The (0001) surface plane of hexagonal CdO (cadmium oxide) in #176 (7.4 Å film) was studied in DFT (LDA), where its ionisation energy equals 6.10 eV.

Within DFT-r2SCAN, monoclinic Pb₃STeSe in #12 (remark: doubtful) is found to have a m_h* (harmonic average over directions) of 0.145 m_e.

orthorhombic Zr₃AlN in #63 was studied in DFT-PBEsol, where its ΔE_f equals -1.07 eV per atom.

Within DFT-r2SCAN, In substituting for Ge in SnCoGe in F-43m (1 in 8) is found to have an a-axis length of 5.924 angstrom, an average of the 4 shortest interatomic distances from the doping site of 2.648 angstrom and an atomic volume change ΔΩ/Ω_0 of 1.681 %.

Within DFT-r2SCAN, trigonal Al₆P₃AsSb₂ in #156 is found to have an a-axis length of 4.044 angstrom and a lattice parameter c of 20.07 angstrom.

hexagonal TaCo₆Si₆(101̄1) surface in #191 (10.9 Å film) was studied in BEEF-vdW, where its WF equals 5.20 eV.

Within DD-r²SCANH, neutral antisite Zn on the S sublattice (site 1 of 6) in trigonal ordered Cd₀.₁₂₅Zn₀.₈₇₅S₀.₇₅Se₀.₂₅ in #156 (48-atom cell) is found to have a calculated widest gap in the density of states around E_F of 1.389 eV.

Within EAM (force field), tetragonal Ti₂WCu(110) surface in #123 (4.5 Å film) is found to have a surface energy σ of 1.74 J/m^2.